First-principles data

methylated amorphous SiO2 (a model of SiOCH), with 2.8 Si-CH3 and 1.4 OH per nm², carrying the product of O-H* + Ru(cymene)(chd) → O-Ru(cymene)(chd·H)*, reaction Ru(cymene)(chd·H)* + H2 → Ru(chd·H)(H2)* + cymene (with further changes of bonds), 1.45 nm² cell
functional: r²SCAN+rVV10
remark: not checked against measurements; a lower path may exist; one patch of a glass that a learned potential made; the slab may have a lower form
activation barrier (from the adsorbed state): 1.38 eV
transition-state energy (relative to the separated reactants): 1.30 eV

biaxially strained H-covered Si(001)-(2×1), ε = +1.5%, reaction H* + H* → H2(g) (recombinative desorption) at the two atoms of one dimer (Si-H and Si-H), 2.44 nm² surface cell
functional: HSE06-D3(BJ)//r²SCAN+rVV10
remark: r2SCAN+rVV10 missed its lab check on barriers
activation barrier: 2.64 eV
reverse barrier (from the adsorbed products): 0.53 eV